Simulation summary

Compound & Symmetry & Case & Functional & Computed direct gap E$_{g}$,dir [eV] & Energy relative to the unstrained structure [meV atom⁻¹] & Longitudinal stress in uniaxial tension (+) or compression (−) [GPa] \\
\hline
BaSrGeS$_{4}$ & P2$_{1}$/m & uniaxial [100] strain of -2.4% & HSE & 3.767 & 2.012 & -0.921 \\